{"formula": "single Cu adatom at a close-packed step on Cu(100) with 50% Ni in the edge row, at every other site", "xc": "transition-state theory on RPBE with r²SCAN+rVV10's prefactor", "remark": "the same calculation in r2SCAN+rVV10 missed its lab check on barriers; the added element's arrangement is assumed", "adatom jump rate per path on the terrace at 25 °C [s⁻¹]": 8900, "adatom jump rate per path on the terrace at 100 °C [s⁻¹]": 480000, "adatom jump rate per path on the terrace at 250 °C [s⁻¹]": 4.6e+07, "adatom jump rate per path on the terrace at 400 °C [s⁻¹]": 5.7e+08}
{"formula": "a single Rh adatom at an A step (with a square microfacet), with Cu in every second site of its edge, of Rh(111)", "xc": "transition-state theory on RPBE with PBEsol's prefactor", "remark": "the same calculation in r2SCAN+rVV10 missed its lab check on barriers; the added element's arrangement is assumed", "adatom jump rate per path on the terrace at 25 °C [s⁻¹]": 3.6e+09, "adatom jump rate per path on the terrace at 100 °C [s⁻¹]": 1.3e+10, "adatom jump rate per path on the terrace at 250 °C [s⁻¹]": 6e+10}